Computed values

With r2SCAN+rVV10, we obtain for GdBi7MnGe7Te20 (Cm) (remark: the magnetic order is undecided) a maximum local moment m_max of 7.08 Bohr magnetons.